First-principles data

crystal & space group & theory & result \\
\hline
Ti$_{4}$Ni$_{3}$Cu & P2, #3 & r2SCAN & volume magnetization μ$_{0M}$ 0.072 T; spin polarization ratio at the Fermi level 8 % \\
Cu$_{3}$(OH)$_{2}$F$_{4}$ & P2$_{1}$/c, #14 & r2SCAN & volume magnetization μ$_{0M}$ 0.10 T \\
Ba$_{2}$GaNpO$_{6}$ & Fm$\bar{3}$m, #225 & r2SCAN & volume magnetization μ$_{0M}$ 0.16 T \\
K4LiCe3Se8 & R-3m & r²SCAN+rVV10 & volume magnetization μ$_{0M}$ 0.025 T; spin polarization ratio at the Fermi level 100 % \\